First-principles data

When VWMoMn (P42/mmc) (+1% uniaxial strain along [001]) is calculated with r2SCAN, the unit cell dimension a is 4.269 Å, the lattice parameter c is 6.123 Å, the theoretical density is 11.48 g cm⁻³, the mean NN distance is 2.627 Å, the minimum first-shell coordination distance d_min of Mn is 2.627 Å and the longest Mn bond length in the first coordination shell is 2.627 Å.
We ran rVV10 on ordered WSe1.5Te0.25S0.25 (P1) and found that its density of states within about 0.4 eV of the Fermi energy is 0.280 states/eV per atom.
We ran r2SCAN0 on Cd3STe2 (Imm2) (at the lattice parameters of Hg3STe2) and found that its computed VBM–CBM gap is 2.3 eV.
When 1T-HfS2 (+1% [0001] uniaxial strain) is calculated with r2SCAN+D3(BJ), the V/N is 22 Å3/atom.
We ran HSE06 on ordered Y2S0.5Te2.5 (C2/m) (at the lattice parameters of Sc4STe5) and found that its density of states within about 0.2 eV of the Fermi energy is 0.120 states/eV per atom.
We ran PET-OMat-S (machine-learned potential) on ScInGaCoO6 (R3) and found that its single-crystal elastic constant C44 is 88.09 GPa, its Poisson's ratio νH in the Hill approximation is 0.295, its longitudinal acoustic velocity (polycrystalline average) is 6.997 km s⁻¹, its transverse elastic wave velocity in the polycrystal is 3.771 km s⁻¹ and its elastic-constant Debye temperature TD is 565.1 K.
We ran DD-RSH-CAM on Ca2MgWO6 (P21/c) and found that its onset of the high-absorption region (α ≥ 10/μm) is 6.173 eV, its reflectivity R(λ = 589 nm) is 10.85 %, its refractive index at a wavelength of 589 nm is 1.982, its imaginary part of the refractive index at 589 nm is 0.000, its refractive index at a wavelength of 193 nm is 3.410 and its imaginary part of the refractive index at 193 nm is 0.777.
We ran GW (G0W0@r2SCAN) on Ba2BiI (R-3m) and found that its computed VBM–CBM gap is 1.9 eV.
When Hf3Ta2RuN6 (P3m1) is calculated with r2SCAN, the formation energy is -1.2 eV per atom.
We ran LAK on Co7Sn (Fm-3m) (+1.6% uniaxial strain along [110]) (remark: doubtful) and found that its elastic strain energy is 0.747 meV per atom and its uniaxial normal stress (compression negative) is 1.496 GPa.
We ran PBEsol on LaCrO4 (I41/a) (in the ferromagnetic phase) and found that its density of states within about 0.4 eV of the Fermi energy is 0.394 states/eV per atom, its electron spin polarization in an energy window around EF is 96.03 % and its highest spin magnetic moment among all atomic sites is 0.894 Bohr magnetons.
When Au2Cu3NiGa2 (Amm2) is calculated with MACE-MPA-0 (machine-learned potential), the formation energy is -0.1 eV per atom.